crystal  symmetry  system  method  remark  result
bare (0001)-oriented β-Si3N4 surface  -  intact adsorbed NF3, coverage 0.67 per nm²  r2SCAN on r2SCAN+rVV10 geometries  the surface is metastable, as it has a lower form; at best metastable, as a reacted form is lower  E_vac(with adsorbate) − E_vac(without adsorbate) -0.38 eV
2H-AlN  -  Mg–vacancy defect pair (Mg_Al–Vac_N), charge -1, spin 1/2, about Cs symmetry, nucleus: Al with 3 N at 1.90 Å, with the most spin  PBEsol on HSE06 geometries  the isotropic part lacks core polarization  ²⁷Al isotropic hyperfine coupling constant 374 MHz; ²⁷Al anisotropic hyperfine constant b (A∥ = a + 2b) 23.8 MHz
amorphous In-Ga-O with In:Ga = 1:2  -  O atom (bonded to 3 Ga at 1.89 to 1.93 Å), defect-free, quenched sample 4  r2SCAN with semicore states  such values missed their lab check; a learned potential made the glass  ¹⁷O quadrupolar coupling constant C_Q 6.19 MHz
zinc-blende GaAs  -  interstitial Cr atom, charge +1, 5 unpaired electrons, no free-carrier scattering, 1e20 defects/cm³  HSE06 (partly with r2SCAN force constants) + T-matrix and Boltzmann transport  the same calculation in r2SCAN missed its lab check on dopants that give free carriers; the defect's scattering is probably a little low; leaves out scattering by the defect's spin or reorientation  lattice thermal conductivity κL at 300 K with the defect modeled as a massless force-constant perturbation 33.9 W/(m K)
ZrB2  P6/mmm  dissolved Mg, rich limits set by the pure elements or spontaneous vacancies, ignoring other compounds  r²SCAN  this method missed its lab check; may not be converged with the cell's size; this route is in doubt  activation energy for Zr-vacancy-mediated diffusion at equilibrium under Zr-rich conditions, referenced to the most stable site 10.78 eV; equilibrium Ea for Zr-vacancy-assisted diffusion from the ground-state site, B-rich 7.58 eV
transition state for gas-phase oxidative addition of H2 to MoI4 to give MoH2I4  -  singlet path  ωB97X-D3(BJ)  -  breaking-bond distance r(H–H) 1.32 angstrom; breaking-bond H-H bond order (Mayer) 0.13; r(Mo–H) for the bond being formed 1.64 angstrom; Mayer bond order between the bond-forming Mo and H atoms 0.78
Rh  Fm-3m  randomly placed Ir atoms on Rh sites, 5.8 per 100 lattice sites  r2SCAN on PBEsol geometries  -  approximate Rh share of the projected DOS at the Fermi level 95 %; approximate Ir share of the projected DOS at the Fermi level 5 %
Mg3CdTe4  P-43m  Ru on Cd's site, an ordered alloy  HSE06  spin-orbit coupling matters here, and is left out; less sure for a partly filled d or f shell; a charge may not be stable; the host's gap may be too narrow  ε(2+/+) − Ev 0.25 eV; Ec − ε(2+/+) 2.51 eV
Bi-substituted SrZrO3 perovskite (2 Bi replacing Sr, 1 Sr vacancy, 8-f.u. cell)  -  lowest arrangement found, stress-free, space group Pm, pseudocubic axes a ≤ b ≤ c  PBEsol  not checked against measurements; includes local shifts around the defects  site-averaged Zr polar displacement δa 0.000 angstrom; average polar shift of Zr in the b direction 0.024 angstrom; average c-axis polar displacement of zirconium atoms 0.049 angstrom
MgZnO2  Pmc21  interstitial Li, an ordered alloy  r2SCAN with HSE06 band edges + a hydrogenic model with r2SCAN's band mass  a lower state may be missing; the host's gap may be too narrow  ε(+/0) − Ev 3.78 eV; Ec − ε(+/0) 0.08 eV
the transition state of the gas-phase protolysis SiH(CH3)3 + CH3SH → SiH(CH3)2(SCH3) + CH4  -  singlet path  ωB97X-D3(BJ)  -  r(H–C) for the bond being formed 1.31 angstrom; Mayer bond order between the bond-forming H and C atoms 0.43
(001) facet of monoclinic HfO2 hydroxylated to 7.6 bridging OH sites per nm²  -  band of the O-H stretch of OH bonded to two Hf (the higher in wavenumber of 2 such; one mode per cell) at the reacting site after the step O-H* + O-MoO2Cl* → (O)2MoO2* + HCl (earlier: MoO2Cl2 binds at O-H and loses Cl as HCl), 1.1 nm² cell  rev-vdW-DF2  the product may have lower forms  ⟨d⟩ of the stretching bonds 0.969 angstrom